Ba<sub>2</sub>PbHfO<sub>6</sub> (No. 123) | PBEsol | E<sub>f</sub> -2.7 eV/atom